First-principles data

Calculations on a surface Ti atom (bonded to 8 Si; 0.1 Å below the surface's top heavy atom; one of 8 alike) of pristine C54 TiSi2(001) with r²SCAN+rVV10 (remark: the thin slab distorts; the surface is metastable, as it has a lower form) yield a minimum bond distance r_min(Ti–Si) of 2.51 Å and a length of the longest titanium–silicon bond of 2.86 Å.